First-principles data

GGA-PBE run on Si4Ge2CSn [P3m1], P3m1 order with 27% unlike pairs finished: volume = 20.3 Å³/atom